{"formula": "Sc-Pt-Au compound Sc5PtAu4", "sg": "P4/mmm", "case": "Ti_Sc defect (site 2 of 3), 1-in-20 replacement", "xc": "PET-OMAD-S (machine-learned potential)", "energy of substitution [eV]": 1.09}